Calculated properties

## Ba2InBiP [P21/m]
r2SCAN+rVV10 results
unscreened plasma energy of free electrons: 1.99 eV
least unscreened plasma energy over polarisations: 0.60 eV
lowest plasmon: 10.43 eV
sunlight absorbed by an opaque piece: 66 %
daylight through a 10 nm film: 45 %
width of hyperbolic range: 0.19 eV